DFT results

## adsorbate-free InAs(110), etch step *AsH2 + *AsH → *As + AsH3(g) (AsH3 forming from AsH2 and a neighbouring AsH; once the site has reacted with 3 HCl), 1.57 nm² cell
r2SCAN+rVV10 results
remark: the reference surface relaxed to a lower form; the saddle covers only a later part of the step
r(As-H) at the TS, bond formed: 1.79 angstrom
interatomic As-H distance in the activated complex (bond cleaved by the reaction): 1.81 angstrom
As-In distance at the transition state, a bond that the reaction breaks, shorter of two: 2.67 angstrom
As–In distance at the saddle point, longer of two bonds broken by the reaction: 4.75 angstrom
lower bound on the barrier's imaginary frequency along the reaction coordinate at the transition state: 562 cm⁻¹